Within PBEsol with a finer k-mesh on r2SCAN+rVV10 geometries, a short-circuited Al(110)/Hf$_{0.5}$Zr$_{0.5}$O$_2$(001)/Al(110) capacitor with a polar Pca2_1 film (8 cation planes thick, ordered alloy, fcc Al strained to fit the film, abrupt single-domain model, polarization counted from cubic fluorite) (remark: the same calculation in r2SCAN+rVV10 missed its lab check; the electrode is strained by up to 6.9%; an electrode reconstructed; includes any change in the interface's bonding) is found to have a change in the electron barrier on polarization switching (pointing away from the electrode minus toward it) of -0.31 eV.
Within RPBE on r2SCAN+rVV10 geometries, a wurtzite AlN(0001) film sandwiched between two W(110) electrodes under short-circuit boundary conditions (12 cation planes thick, bcc W strained to fit the film, abrupt single-domain model) (remark: the same calculation in r2SCAN+rVV10 missed its lab check; includes any change in the interface's bonding) is found to have a change in the electron barrier on polarization switching (pointing away from the electrode minus toward it) of -0.85 eV.
Within PBEsol with a finer k-mesh on r2SCAN+rVV10 geometries, a shorted capacitor of wurtzite ZnO (0001) between Si-ended CoSi2(111) electrodes (8 cation planes thick, fluorite-type CoSi2 strained to fit the film, abrupt single-domain model) (remark: the same calculation in r2SCAN+rVV10 missed its lab check; an electrode reconstructed; carriers spilled into the film in r2SCAN+rVV10, so barriers and fields reflect a pinned band edge, not the interface; includes any change in the interface's bonding) is found to have a change in the electron barrier on polarization switching (pointing away from the electrode minus toward it) of -0.89 eV.
a metal–ferroelectric–metal stack (P4mm KNbO$_3$ (001) film, TiC (001) electrodes, short-circuited) (16 cation planes thick, ending in NbO2 below and KO above, rock-salt TiC strained to fit the film, abrupt single-domain model, at the bottom electrode) was studied in TASK on r2SCAN+rVV10 geometries (remark: the same calculation in r2SCAN+rVV10 missed its lab check; the electrode is strained by up to 8.1%; sensitive to the k-mesh; carriers spilled into the film in r2SCAN+rVV10, so barriers and fields reflect a pinned band edge, not the interface; includes any change in the interface's bonding), where its change in the electron barrier on polarization switching (pointing away from the electrode minus toward it) equals 0.72 eV.
a P4mm BaTiO$_3$(001) slab between two SrO-terminated SrRuO$_3$(001) electrodes held at the same potential (17 cation planes thick, ending in TiO2, at -0.6% biaxial strain, cubic perovskite SrRuO3 strained to fit the film, abrupt single-domain model) was studied in PBEsol on r2SCAN+rVV10 geometries (remark: the same calculation in r2SCAN+rVV10 missed its lab check; sensitive to spin; a band edge may be pinned at the Fermi level; includes any change in the interface's bonding), where its change in the electron barrier on polarization switching (pointing away from the electrode minus toward it) equals 0.80 eV.
a short-circuited Ru(0001)/Hf$_{0.5}$Zr$_{0.5}$O$_2$(111)/Ru(0001) capacitor with a polar Pca2_1 film (6 cation planes thick, ordered alloy, hcp Ru strained to fit the film, abrupt single-domain model, polarization counted from cubic fluorite, with 1/2 O removed for each outermost cation at its top interface, at the bottom electrode) was studied in PBEsol on r2SCAN+rVV10 geometries (remark: the same calculation in r2SCAN+rVV10 missed its lab check; includes any change in the interface's bonding), where its change in the electron barrier on polarization switching (pointing away from the electrode minus toward it) equals -0.23 eV.
a shorted capacitor of polar (Pca21) Hf0.5Zr0.5O2 (001) between Ti-ended TiN(111) electrodes (8 cation planes thick, ordered alloy, rock-salt TiN strained to fit the film, abrupt single-domain model, polarization counted from cubic fluorite, with Ti in place of all the outermost cations at its top interface, at the bottom electrode) was studied in TASK on r2SCAN+rVV10 geometries (remark: the same calculation in r2SCAN+rVV10 missed its lab check; sensitive to spin; includes any change in the interface's bonding), where its change in the electron barrier on polarization switching (pointing away from the electrode minus toward it) equals 0.51 eV.
a short-circuited Ru(0001)/HfO$_2$(111)/Ru(0001) capacitor with a polar Pca2_1 film (6 cation planes thick, hcp Ru strained to fit the film, abrupt single-domain model, polarization counted from cubic fluorite) was studied in LDA on r2SCAN+rVV10 geometries (remark: the same calculation in r2SCAN+rVV10 missed its lab check; includes any change in the interface's bonding), where its change in the electron barrier on polarization switching (pointing away from the electrode minus toward it) equals -0.18 eV.
Within RPBE on r2SCAN+rVV10 geometries, a shorted capacitor of polar (Pca21) Hf0.5Zr0.5O2 (001) between W(110) electrodes (8 cation planes thick, ordered alloy, bcc W strained to fit the film, abrupt single-domain model, polarization counted from cubic fluorite, with 1 O removed for each outermost cation at its top interface, at the top electrode) (remark: the same calculation in r2SCAN+rVV10 missed its lab check; includes any change in the interface's bonding) is found to have a change in the electron barrier on polarization switching (pointing away from the electrode minus toward it) of 0.93 eV.
Within RPBE on r2SCAN+rVV10 geometries, an MFM capacitor at 0 V (ferroelectric: tetragonal P4mm BaTiO$_3$ (001), both electrodes: Pt (001)) (17 cation planes thick, ending in BaO, at -1% biaxial strain, fcc Pt strained to fit the film, abrupt single-domain model) (remark: the same calculation in r2SCAN+rVV10 missed its lab check; includes any change in the interface's bonding) is found to have a change in the electron barrier on polarization switching (pointing away from the electrode minus toward it) of -0.41 eV.
Within r2SCAN+rVV10, a wurtzite-phase Al$_{0.67}$Sc$_{0.33}$N (0001) layer between two grounded Ru-terminated RuAl (001) contacts (8 cation planes thick, ordered alloy with zigzag chains of the rarer cation, CsCl-type RuAl strained to fit the film, abrupt single-domain model) (remark: this method missed its lab check; the electrode is strained by up to 5.5%; includes any change in the interface's bonding) is found to have a change in the electron barrier on polarization switching (pointing away from the electrode minus toward it) of 0.64 eV, a change in the electron barrier on polarization switching (pointing away from the electrode minus toward it, scaled to a thick film) of 0.67 eV and an effective screening length of 0.028 Å.
Within PBEsol on r2SCAN+rVV10 geometries, a wurtzite-phase Al$_{0.67}$Sc$_{0.33}$N (0001) layer between two grounded Ti-terminated TiN (111) contacts (10 cation planes thick, ordered alloy with zigzag chains of the rarer cation, rock-salt TiN strained to fit the film, abrupt single-domain model) (remark: the same calculation in r2SCAN+rVV10 missed its lab check; the electrode is strained by up to 5.6%; includes any change in the interface's bonding) is found to have a change in the electron barrier on polarization switching (pointing away from the electrode minus toward it) of -0.97 eV.
an MFM capacitor at 0 V (ferroelectric: tetragonal P4mm BaTiO$_3$ (001), both electrodes: Ir (001)) (17 cation planes thick, ending in TiO2, fcc Ir strained to fit the film, abrupt single-domain model) was studied in RPBE on r2SCAN+rVV10 geometries (remark: the same calculation in r2SCAN+rVV10 missed its lab check; carriers spilled into the film in r2SCAN+rVV10, so barriers and fields reflect a pinned band edge, not the interface; includes any change in the interface's bonding), where its change in the electron barrier on polarization switching (pointing away from the electrode minus toward it) equals 0.61 eV.
an MFM capacitor at V = 0 (film: Pca21 ZrO$_2$ (001), both electrodes: TaC (111) with Ta termination) (8 cation planes thick, rock-salt TaC strained to fit the film, abrupt single-domain model, polarization counted from cubic fluorite) was studied in TASK on r2SCAN+rVV10 geometries (remark: the same calculation in r2SCAN+rVV10 missed its lab check; includes any change in the interface's bonding), where its change in the electron barrier on polarization switching (pointing away from the electrode minus toward it) equals -0.64 eV.
Within r2SCAN+rVV10, a wurtzite Al$_{0.67}$Sc$_{0.33}$N(0001) film sandwiched between two Al(001) electrodes under short-circuit boundary conditions (8 cation planes thick, ordered alloy with zigzag chains of the rarer cation, fcc Al strained to fit the film, abrupt single-domain model) (remark: this method missed its lab check; an electrode reconstructed; includes any change in the interface's bonding) is found to have a change in the electron barrier on polarization switching (pointing away from the electrode minus toward it) of -0.65 eV, a change in the electron barrier on polarization switching (pointing away from the electrode minus toward it, scaled to a thick film) of -0.62 eV and an effective screening length of -0.026 Å.
Within RPBE on r2SCAN+rVV10 geometries, a short-circuited capacitor of tetragonal P4mm KNbO$_3$(001) with Ru-terminated RuAl(001) electrodes (17 cation planes thick, ending in KO, CsCl-type RuAl strained to fit the film, abrupt single-domain model) (remark: the same calculation in r2SCAN+rVV10 missed its lab check; the electrode is strained by up to 5.8%; sensitive to the k-mesh; carriers spilled into the film in r2SCAN+rVV10, so barriers and fields reflect a pinned band edge, not the interface; includes any change in the interface's bonding) is found to have a change in the electron barrier on polarization switching (pointing away from the electrode minus toward it) of 0.40 eV.
Within TASK on r2SCAN+rVV10 geometries, an MFM capacitor at 0 V (ferroelectric: tetragonal P4mm PbTiO$_3$ (001), both electrodes: Pt (001)) (17 cation planes thick, ending in PbO, fcc Pt strained to fit the film, abrupt single-domain model) (remark: the same calculation in r2SCAN+rVV10 missed its lab check; includes any change in the interface's bonding) is found to have a change in the electron barrier on polarization switching (pointing away from the electrode minus toward it) of 0.51 eV.
a shorted capacitor of wurtzite AlN (0001) between Cu(110) electrodes (8 cation planes thick, fcc Cu strained to fit the film, abrupt single-domain model) was studied in RPBE on r2SCAN+rVV10 geometries (remark: the same calculation in r2SCAN+rVV10 missed its lab check; includes any change in the interface's bonding), where its change in the electron barrier on polarization switching (pointing away from the electrode minus toward it) equals 1.10 eV.
a shorted capacitor of polar (Pca21) ZrO2 (111) between N-ended WN(0001) electrodes (6 cation planes thick, NiAs-type WN strained to fit the film, abrupt single-domain model, polarization counted from cubic fluorite) was studied in PBEsol with a finer k-mesh on r2SCAN+rVV10 geometries (remark: the same calculation in r2SCAN+rVV10 missed its lab check; an electrode reconstructed; includes any change in the interface's bonding), where its change in the electron barrier on polarization switching (pointing away from the electrode minus toward it) equals 0.83 eV.
a short-circuited CoSi$_2$(001)/HfO$_2$(001)/CoSi$_2$(001) capacitor with a ferroelectric Pca2_1 film and Si-terminated electrodes (8 cation planes thick, fluorite-type CoSi2 strained to fit the film, abrupt single-domain model, polarization counted from cubic fluorite) was studied in TASK on r2SCAN+rVV10 geometries (remark: the same calculation in r2SCAN+rVV10 missed its lab check; the electrode is strained by up to 5.6%; includes any change in the interface's bonding), where its change in the electron barrier on polarization switching (pointing away from the electrode minus toward it) equals 0.07 eV.
Within r2SCAN+rVV10, a P4mm PbZr$_{0.5}$Ti$_{0.5}$O$_3$(001) slab between two RuO$_2$-terminated SrRuO$_3$(001) electrodes held at the same potential (17 cation planes thick, ending in PbO, ordered alloy, cubic perovskite SrRuO3 strained to fit the film, abrupt single-domain model) (remark: this method missed its lab check; sensitive to spin; includes any change in the interface's bonding) is found to have a change in the electron barrier on polarization switching (pointing away from the electrode minus toward it) of 1.17 eV, a change in the electron barrier on polarization switching (pointing away from the electrode minus toward it, scaled to a thick film) of 1.32 eV and an effective screening length of 0.069 Å.
Within PBEsol with a finer k-mesh on r2SCAN+rVV10 geometries, a shorted capacitor of wurtzite GaN (0001) between Si-ended CoSi2(111) electrodes (8 cation planes thick, fluorite-type CoSi2 strained to fit the film, abrupt single-domain model) (remark: the same calculation in r2SCAN+rVV10 missed its lab check; an electrode reconstructed; a band edge is near the Fermi level in r2SCAN+rVV10, so carriers may spill into the film; includes any change in the interface's bonding) is found to have a change in the electron barrier on polarization switching (pointing away from the electrode minus toward it) of -0.84 eV.
Within LDA on r2SCAN+rVV10 geometries, a wurtzite Al$_{0.67}$Sc$_{0.33}$N(0001) film sandwiched between two Pt(111) electrodes under short-circuit boundary conditions (8 cation planes thick, ordered alloy with zigzag chains of the rarer cation, fcc Pt strained to fit the film, abrupt single-domain model, with 1/3 H added for each outermost cation at its top interface, at the top electrode) (remark: the same calculation in r2SCAN+rVV10 missed its lab check; includes any change in the interface's bonding) is found to have a change in the electron barrier on polarization switching (pointing away from the electrode minus toward it) of -0.08 eV.
a wurtzite-phase GaN (0001) layer between two grounded Ta-terminated TaN (111) contacts (8 cation planes thick, rock-salt TaN strained to fit the film, single domain) was studied in LDA on r2SCAN+rVV10 geometries (remark: the same calculation in r2SCAN+rVV10 missed its lab check; an interface reacted; a band edge is near the Fermi level in r2SCAN+rVV10, so carriers may spill into the film; includes any change in the interface's bonding), where its change in the electron barrier on polarization switching (pointing away from the electrode minus toward it) equals 0.48 eV.